Calculated properties

Within DFT-r2SCAN, a Cl_C center in rhombohedral TiTaC2 (space group R-3m, #166) (on 1 of 14 sublattice sites) is found to have an a-axis lattice constant of 3.156 angstrom, a cell parameter along the c axis of 15.43 angstrom, an average of the 6 shortest interatomic distances from the doping site of 2.466 angstrom and a change in cell volume per atom of 3.802 %. Within DFT-PBEsol, tetragonal WGeSi (space group I4mm, #107) is found to have an a-axis lattice constant of 3.257 angstrom and a cell parameter along the c axis of 8.012 angstrom. Within DFT-PBEsol, a Ru_Co center in cubic Be2MnCo (space group Fm-3m, #225) (on 1 of 8 sublattice sites) is found to have an a-axis lattice constant of 5.281 angstrom, an average of the 8 shortest interatomic distances from the doping site of 2.332 angstrom and a change in cell volume per atom of 1.958 %. La substituting for Mg (site 2 of 2) in MgZnO2 (space group P3m1) (1 in 8) was studied in DFT-PBEsol, where its a-axis lattice constant equals 3.338 angstrom, its cell parameter along the c axis equals 10.36 angstrom, its average of the 4 shortest interatomic distances from the doping site equals 2.233 angstrom and its change in cell volume per atom equals 5.352 %. Within DFT-PBEsol, GaAlP2 (space group P-4m2) is found to have an a-axis lattice constant of 3.858 angstrom and a cell parameter along the c axis of 5.452 angstrom. Within DFT-PBE, Pb substituting for In (site 1 of 4) in In4Ga3PAs6 (space group R3m) (25% Pb) is found to have an a-axis lattice constant of 4.241 angstrom, a cell parameter along the c axis of 74.27 angstrom, an average of the 4 shortest interatomic distances from the doping site of 2.816 angstrom and a change in cell volume per atom of 3.328 %. Within DFT-PBEsol, an O_N center (next to 3 Ge and 1 Sn) in orthorhombic SnGe2N4 (space group Imma, #74) (on 1 of 16 sublattice sites) is found to have an a-axis lattice constant of 6.005 angstrom, a unit-cell parameter b of 6.138 angstrom, a cell parameter along the c axis of 8.519 angstrom, an average of the 4 shortest interatomic distances from the doping site of 2.132 angstrom and a change in cell volume per atom of 1.557 %. Within DFT-PBE, orthorhombic Al2O3 (space group Pbcn, #60) is found to have an a-axis lattice constant of 7.091 angstrom, a unit-cell parameter b of 4.848 angstrom, a cell parameter along the c axis of 4.988 angstrom, a ρ_calc of 3.950 g/cm³, a mean nearest-neighbor separation of 1.876 angstrom and a shortest interatomic distance of 1.867 angstrom. When Al2O3 (R-3c) is measured, the density is 3.9 g/cm³ (Dupont fibre).